Calculated properties

amorphous InGaZnO<sub>4</sub> quenched at 270 K/ps, Zn atom (bonded to 5 O at 1.97 to 2.12 Å), pristine structure from quench run 6 by r2SCAN (remark: such values missed their lab check; a learned potential made the glass; the sign means little, as η is near 1) -> nuclear quadrupole coupling constant C_Q of ⁶⁷Zn -6.1 MHz, quadrupolar asymmetry parameter η<sub>Q</sub> 0.96